The (100) surface of ScCrF6 [Fm-3m] (ending in F over ScCrF4, from the bulk band edges) was studied in HSE06 hybrid DFT, where its conduction band minimum below the vacuum level equals 4.61 eV.
Within r²SCAN+rVV10 with HSE06 band edges, the point defect In(i) in orthorhombic SrIn2Se4 [No. 70] (in the growth that favours it most) (remark: further charges may be stable) is found to have a defect formation energy at the valence band maximum (q = +3) of -1.56 eV, a defect formation energy at the valence band maximum (q = +2) of -1.17 eV and a defect formation energy at the valence band maximum (q = +1) of -0.84 eV.
Within HSE06 hybrid DFT, the (001) surface plane of monoclinic Sr2Sn(OH)8 [No. 14] (outermost layer a half layer of O4H2, subsurface 2 H, from the bulk band edges) is found to have an E_vac − E_VBM of 7.30 eV.
The (110) surface plane of Sr2ZnGe2O7 melilite (outermost layer Sr, subsurface 2 O, from the bulk band edges) was studied in r2SCAN meta-GGA, where its E_vac − E_VBM equals 5.65 eV.